Calculated properties

Compound; Symmetry; Case; Theory; Remark; Result
amorphous In-Ga oxide (In:Ga = 1:1); -; "In atom (bonded to 5 O; 3.76 Å from the defect) at an O vacancy (charge 0; the missing O was bonded to 2 In and 1 Ga; nearest metals Ga at 1.6 Å, In at 2.0 Å, In at 2.3 Å, In at 3.6 Å and In at 3.7 Å)"; r²SCAN; "not checked against measurements; a learned potential made the glass; with the core hole its sign may differ"; "In 1s BE shift (initial state only) vs. mean In BE of the defect-free film -0.11 eV; initial-state In 1s core-level binding energy shift relative to the same atom in the defect-free structure 0.00 eV"
the aqueous cleavage of the Si-N bond of Si(NH2)3-N(SiH3)2 (a cluster model of silicon nitride) by HF with H3PO4; -; 3 further explicit waters, etchant at 1 mol/L, its parts already together, associative path; r²SCAN-D4/SMD//B3LYP-D4; "this method missed its lab check; the change with temperature is unreliable; probably overstates the barrier, as another protonated group would leave first; rough, as its top isn't a saddle; ωB97M-V's Si-N barriers are far below those from measured etch rates"; "common logarithm of the transition-state theory (TST) rate per bond per second with 1 molar pre-associated etchant at 80 °C -4.0; common logarithm of the transition-state theory (TST) rate per bond per second with 1 molar pre-associated etchant at 160 °C -1.0"
Cl abstraction from adsorbed SiCl2N(C(CH3)(NCH3))(CH3), giving SiClN(C(CH3)(NCH3))(CH3)* and Cl*, on Ni/Si-terminated NiSi(010) (axes b < a < c); -; -; harmonic transition-state theory on r²SCAN+rVV10//rev-vdW-DF2; the same calculation in rev-vdW-DF2 missed its lab check on barriers; "log10 k_fwd (s⁻¹) at 200 °C 11.6; log10 k_fwd (s⁻¹) at 300 °C 11.8; log10 k_fwd (s⁻¹) at 400 °C 12.0; log10 k_b (s⁻¹ per site, unit coverages) at 300 °C 6.7"
missing O atom near the interface of SiO2 with 4H-SiC(11-20); -; 1.2 Å into the amorphous SiO2 from interface 1, total charge 0, reaction: Si-Si + H2 → Si-H + H-Si; RPBE; "one path at one site in one model; not checked against measurements"; "relative energy of the initial state (zero: separated neutral site and H2 gas molecule) 0.21 eV; transition-state energy relative to the isolated neutral site and gas-phase H2 1.73 eV; ΔE_FS vs. neutral site + H2(g) -0.37 eV"
MgZnO2 (Pmc21) with Cl on 6.25% of the O sites (2.6×10²¹ cm⁻³); -; ordered alloy, periodic array of neutral dopants, site beside 2 Mg and 2 Zn, at the undoped r2SCAN lattice, site symmetry m, no spin-orbit coupling; TASK on r²SCAN geometries; "the same calculation in HSE06 missed its lab check; another form is close in energy, and other methods may prefer it"; "Burstein–Moss shift ΔE_BM (undoped host, rigid bands, same electron concentration) 1.508 eV; electron effective mass from the plasma frequency (undoped host, rigid bands, same n) 0.599 m0; unscreened intraband plasma energy ħω_p of the dopant-free host with the Fermi level rigidly shifted to the same electron density 2.47 eV"
gaseous Sn(vinyl)2; -; name: divinyltin; binary-encounter-Bethe (BEB) theory on G0W0 levels//ωB97X-D3(BJ); not checked against measurements; "70 eV total electron ionisation (EI) cross-section 15.4 Å²; 100 eV total electron ionisation (EI) cross-section 14.5 Å²; 200 eV total electron ionisation (EI) cross-section 10.9 Å²; 500 eV total electron ionisation (EI) cross-section 6.20 Å²; 1000 eV total electron ionisation (EI) cross-section 3.70 Å²"
bare molybdenum (110) substrate; -; "band of the bend of CH bonded to two C and two Mo (the 7th highest in wavenumber of 7 such; 3 modes per cell) at the reacting site before the step C5H5* + H* → CpH (earlier: CpH dissociates at a bond to H), 1.1 nm² per periodic cell"; r²SCAN+rVV10; such values missed their lab check in r2SCAN+rVV10; "intensity-weighted average harmonic wavenumber 770 cm-1; harmonic wavenumber with deuterium substituted for hydrogen 613 cm-1"
baddeleyite-type HfO2; -; defect pair of Nb incorporated on the Hf sublattice and Al incorporated on the Hf sublattice (NbHf–AlHf), lowest-energy configuration for each charge state; DD-r²SCAN; not checked against measurements; "algebraically smallest eigenvalue of P_ij, the elastic dipole tensor, in the 0 charge state (positive if the crystal expands) -20.3 eV; intermediate eigenvalue of the elastic dipole tensor in charge state 0 (positive for lattice expansion) -11.7 eV; highest principal component of the elastic dipole tensor, P_max (charge state 0, positive for expansion of the host) -5.7 eV"
Ir(hfac)(CO)2* → Ir(CF3C(O)CC(CF3)O)(CO)2* + H* on Ir(111) + 23.0 B/nm²; -; 1.61 nm² cell, hfac: hexafluoroacetylacetonate; harmonic transition-state theory on optB88-vdW//rev-vdW-DF2; "the same calculation in rev-vdW-DF2 missed its lab check on clean surfaces' barriers; the surface itself rearranges; the layer rearranges into a higher form than its reference, and a lower one may exist; the layer has a lower arrangement that the search missed; the search may have missed a lower arrangement of the layer; may be too fast, as any rise to the separated fragments isn't counted"; "log10 k_fwd (s⁻¹) at 200 °C -6.9; log10 k_fwd (s⁻¹) at 300 °C -3.3; log10 k_fwd (s⁻¹) at 400 °C -0.7"
amorphous InGaZnO4 (cooled at 270 K/ps); -; O atom (of those within 4 Å) whose 1s level changes most at an O vacancy (charge +2); LAK on r²SCAN geometries; "such values missed their lab check; a learned potential made the glass; some sites aren't minima in HSE06; some sites include a lasting rearrangement of the glass"; "mean magnitude of the ¹⁷O quadrupolar coupling constant C_Q over 34 sites 3.74 MHz; smallest absolute ¹⁷O NQCC (C_Q) of 34 oxygen sites 0.80 MHz; 34-site maximum of the magnitude of C_Q = eQV_zz/h for O-17 6.80 MHz; 1σ dispersion in the magnitude of C_Q (e²qQ/h) for ¹⁷O over 34 sites 1.64 MHz"
adsorbed H on CH2CHCH2-precovered (3.8 nm⁻²) Si-terminated PtSi(011) (cell axes ordered b < a < c); -; slab cell with a surface area of 1.58 nm²; rev-vdW-DF2; this method missed its lab check on clean surfaces; "E_form (ref. H2(g)) -0.25 eV; change in E_ads with respect to the pristine surface (positive = less strongly bound) 0.39 eV"
(001)-oriented ferroelectric Hf0.5Zr0.5O2 film (Pca2_1) sandwiched between short-circuited NbN(001) electrodes; -; ordered alloy, 8 cation layers thick, NbN (NaCl structure) strained to the film's in-plane lattice, single-domain state, abrupt interfaces, polarization zero at cubic fluorite; PBEsol with a finer k-mesh on r²SCAN+rVV10 geometries; "the same calculation in HSE06 missed its lab check; the electrode is strained by up to 6.6%; the film became distorted at an interface"; "electron barrier Φ_e at the interface with negative bound polarization charge 2.05 eV; n-type Schottky barrier with polarisation pointing towards the interface 0.94 eV; hole Schottky barrier height with polarization pointing away from the interface 1.99 eV"
MoSi2; I4/mmm; (001) cleavage with Co replacing Mo atoms at the fracture plane, C11b structure, 2.44 Co per nm² or 1 per 4 primitive cells of the plane, charge-neutral cell, cleaved between atomic planes 1.33 Å apart, Si-terminated on both sides; RPBE on rescaled r²SCAN geometries; "not checked against measurements; may be of another magnetic state"; "segregation energy per Co atom from the bulk to the relaxed fracture surface (negative for an embrittler) -1.58 eV; relative change in relaxed cleavage energy compared with the pristine crystal -13.9 %; relaxed W_sep (total for the two surfaces) 3.74 J/m^2"
rutile TiO2; P42/mnm; Al on Ti's site next to a vacancy of O, charge +1; r²SCAN; -; "net Bader charge of one oxygen atom located 3.5 Å from the centre of the defect -1.20 e; O Bader charge (mean of 2 atoms, 4.8 Å from defect centre) -1.11 e"
non-crystalline ZrSiO4; -; one triplet O2 molecule, most favorable site in one cell, center to nearest glass atom 2.43 Å before insertion, shortest contact after insertion 2.44 Å for O–O; r²SCAN+rVV10; "not checked against measurements; a learned potential made the glass; the search can miss sites where the gas takes an electron or reacts"; "gas insertion energy E_ins (w.r.t. the free gas, negative for binding) 0.14 eV; vibrational zero-point contribution to the solution energy E_sol 0.05 eV"
reaction Ni(tmeda)(C2H5)Cl* + H* → Ni(tmeda)Cl* + C2H6* on Al-terminated Ni2Al3(10-11); -; tmeda: tetramethylethylenediamine; harmonic transition-state theory on r²SCAN+rVV10//rev-vdW-DF2; "the same calculation in rev-vdW-DF2 missed its lab check on barriers; a bond is so stretched that an adsorbate may be little more than its pieces; a pose with a barely broken bond is lower"; "log10 of the forward rate coefficient in s⁻¹ per surface site at 200 °C, for unit coverages of the reactants -3.9; log10 of the forward rate coefficient in s⁻¹ per surface site at 300 °C, for unit coverages of the reactants -0.8; log10 of the forward rate coefficient in s⁻¹ per surface site at 400 °C, for unit coverages of the reactants 1.4"
baddeleyite (ZrO2); -; defect pair of C incorporated on the O sublattice and C incorporated on the O sublattice (CO–CO), charge +1, spin 1/2, on the O site with 3 Zr at a mean 2.09 Å and the O site with 3 Zr at a mean 2.09 Å, about C1 symmetry, nucleus: O with 4 Zr at 2.12 to 2.31 Å, 3.69 Å from the atom with the most spin; HSE; -; "smallest-magnitude principal value of the ¹⁷O hyperfine tensor -4.03 MHz; intermediate-magnitude principal value of the ¹⁷O hyperfine tensor -4.13 MHz; ¹⁷O HFC principal value A_ii (greatest in magnitude) -10.2 MHz; core spin-polarisation contribution to A_iso(¹⁷O) 1.27 MHz"
adsorbate-free Au(111) surface; -; ordered monolayer of the alcohol C12H26O (R-OH → RO* + ½ H2, R = dodecyl), grafting density 3.92 molecules/nm², 2 per simulation cell; r²SCAN+rVV10 on rev-vdW-DF2 geometries; "not checked against measurements; without the herringbone reconstruction"; "ΔE_rxn per molecule (vs uncoated surface + gas, negative if favourable) -0.15 eV; substrate workfunction (WF) before SAM deposition 5.30 eV"
In-Ga-Zn oxide (amorphous, 3:2:1 metal atomic ratio); -; "O atom (neighbours Ga at 1.86 Å (which has 4 O), In at 2.14 Å (5 O), In at 2.17 Å (5 O); 2.06 Å from the defect) at an O vacancy (charge +2; the missing O was bonded to 3 In; nearest metals In at 2.0 Å, In at 2.3 Å, In at 2.4 Å, Ga at 3.1 Å and Ga at 3.4 Å)"; LAK with a full core hole on r²SCAN geometries; "such values missed their lab check; a learned potential made the glass"; "O K-edge NEXAFS onset shift referenced to the same atom without the defect -0.24 eV; O K-edge NEXAFS centroid shift referenced to the same atom without the defect 0.13 eV"
mono-H-terminated Ge(110), one H per top-layer Ge; -; etch step Cl2(g) → Cl (on a further Ge) + Cl (on the site's own Ge and its neighbour Ge), with the surface's Ge-Ge and Ge-Ge parted (the first reaction of Cl2 near the Ge-Ge back bond of (*Ge)(*GeH)2GeCl), 1.36 nm² slab cell; rev-vdW-DF2//r²SCAN+rVV10; "r2SCAN+rVV10 missed its lab check on barriers; another bond may react more easily"; "reaction barrier with respect to the adsorbed reactant 0.43 eV; transition-state energy relative to the separated reactants 0.15 eV; reverse barrier 0.97 eV; largest cumulative energy rise between any state and a later one on the reaction pathway 0.43 eV"
adsorbate-free Cu(111) surface; -; ordered monolayer of the carboxylic acid C8H8O2 (R-COOH → RCOO* + ½ H2, R = benzyl), grafting density 3.64 molecules/nm², 1 per simulation cell; BEEF-vdW on rev-vdW-DF2 geometries; not checked against measurements; "ΔE_rxn per molecule (vs uncoated surface + gas, negative if favourable) -0.57 eV; substrate workfunction (WF) before SAM deposition 4.99 eV"
Ni2Si; Pnma; vanadium incorporated on the Si sublattice; r²SCAN; not checked against measurements; defect formation energy of dissolved V, chemical potentials fixed by bulk V and bulk Si 1.48 eV
TaN(001)/a-Al2O3/TaN(001) stack; -; "Ta atom (bonded to 5 N at 2.18 to 2.72 Å and 1 Ta at 2.98 Å; 2.4 Å into the electrode from the electrode's outer plane) in a stack"; LAK ΔSCF on r²SCAN geometries; "atoms' shifts narrowly missed their lab check; one small model of the interface; the stack has a lower, rebuilt form"; "ΔBE (Ta 4f, Fermi-referenced solid minus vacuum-referenced TaF5 gas) -12.39 eV; relative Ta 4f binding energy (mean line inside the electrode set to zero) -0.71 eV"
gas-phase ligand exchange Rh(MeCp)(chd) + Al(CH3)3 → Rh(CH3)(chd) + Al(MeCp)(CH3)2; -; chd: 1,3-cyclohexadiene; transition-state theory with Eckart tunneling on PW6B95-D3(BJ)//ωB97X-D3(BJ); "not checked against measurements; in ωB97M-V at 300 °C it's limited by the products' separation, so only an upper bound"; "log10 k_HPL at 100 °C (k in cm³/molecule/s) -33.2; log10 k_HPL at 200 °C (k in cm³/molecule/s) -27.9; log10 k_HPL at 300 °C (k in cm³/molecule/s) -24.4; log10 k_HPL at 400 °C (k in cm³/molecule/s) -21.9"
BeTe; F-43m; in shear on (111) along [-1-12], other stresses relaxed; HSE06 on r²SCAN geometries; the same calculation in r2SCAN missed its lab check; theoretical shear strength estimated at the r2SCAN peak-stress strain 11.1 GPa
a-HfO2 on monolayer WSe2; -; "W atom (bonded to 1 F at 2.22 Å and 5 Se at 2.49 to 2.53 Å; bonded to the added F; 3.1 Å into the monolayer WSe2 from the other interface) at a Se vacancy with added 2 F (charge 0; 1.3 Å into the monolayer WSe2 from the interface) in a stack"; HSE06 ΔSCF on HSE06+D3(BJ) geometries; "atoms' shifts narrowly missed their lab check; one small model of the interface"; W 4f chemical shift relative to the same atom in the absence of the defect 0.51 eV
α-cristobalite SiO2(101) with 4.9 single silanols per nm², then modified (added HF: 1.2 per nm²); -; recoil ejection of H2O from the surface, kick along the outward normal to the group H2O as a whole, which has no covalent bonds to the surface and whose H lies 0.12 Å below the highest atom, 1.63 nm² cell at 0 K; HSE06 on r²SCAN geometries; not checked against measurements; energy cost of removing a neutral H2O group with both fragment and surface held rigid 0.78 eV
V adatom on bare TiN(111), Ti-terminated; -; -; rev-vdW-DF2; the program warned about an electronic state; "distance to the closest Ti atom at the energetically most favorable site 2.59 Å; height above the topmost atom of the clean surface at the most stable adsorption site 1.97 Å; Bader charge at the most stable site -0.36 e; adatom local spin magnetic moment, magnitude, by Hirshfeld analysis at the energetically most favorable site 2.67 μ_B"
cubic rocksalt (B1) Al0.75Sc0.25N with magnesium and titanium substituting 8.33% and 8.33% of the cations, respectively; -; cell and ions relaxed to zero stress, single Al28Sc12Ti4Mg4N48 SQS cell; HSE06 on r²SCAN+rVV10 geometries; not checked against measurements; "valence band offset relative to the wurtzite phase (anion-aligned) 0.68 eV; conduction-band offset relative to the wurtzite phase, aligned at the anions -0.54 eV"
P migration at Pd(111) (toward the bulk); -; P coverage 1.7 atoms/nm², from the most stable surface site to the most stable subsurface site up to 2.15 Å deep; RPBE + harmonic transition-state theory on rescaled rev-vdW-DF2 geometries and vibrations; not checked against measurements; "decadic logarithm of the 200 °C rate coefficient in s⁻¹ 3.7; decadic logarithm of the 300 °C rate coefficient in s⁻¹ 5.3; decadic logarithm of the 400 °C rate coefficient in s⁻¹ 6.4"
shorted metal/ZnO/metal structure ((0001)-oriented wurtzite film, Zr(0001) electrodes); -; 8 cation layers, hexagonal close-packed Zr strained to fit the film, single ferroelectric domain; LDA on r²SCAN+rVV10 geometries; "the same calculation in HSE06 missed its lab check; an interface reacted; sensitive to the k-mesh; a band edge is near the Fermi level in r2SCAN+rVV10, so carriers may spill into the film"; "electron barrier Φ_e at the interface with negative bound polarization charge -0.42 eV; n-type Schottky barrier with polarisation pointing towards the interface -0.45 eV; hole Schottky barrier height with polarization pointing away from the interface 1.18 eV; Φ_p (P pointing toward the interface) 1.20 eV"
TaN(100) slab; Fm-3m; slab thickness 15.4 Å, stepped cut, lateral cell dimensions 3.11 × 6.22 Å, one of the two faces, Ta at depth 2.46 Å from its uppermost atom; r²SCAN; "in r2SCAN the structure is unstable, or nearly so, even before it's strained; may depend on the slab's thickness; r2SCAN probably overstates the clean faces' magnetism; the clean faces are a reconstruction, which may need heat to form; the slab has begun to turn into another phase"; "partial charge from Bader analysis 1.93 e; minimum Ta-N distance 2.09 Å"